Calculated properties

Formula, System, Method, Remark, net Ru GPC at 100 °C [atoms/nm²]
"RuCl4 + O2 + H2 thermal ALD of Ru on an Ru(0001) substrate, reactants dosed in the order listed", "doses: 10 Pa for 2 s then 100 Pa for 10 s then 100 Pa for 10 s, with 5 s purges", a mean-field microkinetic model on optB88-vdW//rev-vdW-DF2 (worse than guessing on published processes), "this model missed its lab check; no growth of Ru, with solid RuO2 favoured; that may be false, as this functional puts deposition too far uphill", 0.00